Calculated properties

When YNi3P2 (Pmmn, orthorhombic) is calculated with r²SCAN, the K_0 is 170 GPa.
We ran r²SCAN on Ba7CaGa32O56 (C2, monoclinic) and found that its volume is 15 A^3/atom.
We ran r2SCAN+rVV10 on Ac4AsTe3 (Cmmm, orthorhombic) and found that its heat of formation is -1.8 eV/atom.
When interstitial F in MgZn2Te3 (Cc) is calculated with r2SCAN+rVV10, the ΔV on adding one F atom is -0.8 Å3 and the net spin moment change of the simulation cell after inserting one fluorine atom is 0.00 μB.
We ran a search for surface states (r2SCAN) on ZnBeSi2N4 (I-4, tetragonal) (remark: may differ on a face or cut of like energy) and found that its calculated extension of empty surface states into the gap from the conduction band edge is 0.29 eV, its calculated in-gap extent of occupied surface states above the bulk VBM is 0.57 eV and its calculated combined extension of occupied and unoccupied surface states into the gap is 0.86 eV.
When Hf7TaO16 (P1) is calculated with r2SCAN0, the volume is 11 A^3/atom.
When LuYO2F2 (R3m, rhombohedral) is calculated with r²SCAN, the volume is 13 A^3/atom.
When AcNbO4 (I41/a) is calculated with r²SCAN, the shear modulus is 36 GPa and the E-modulus is 98 GPa.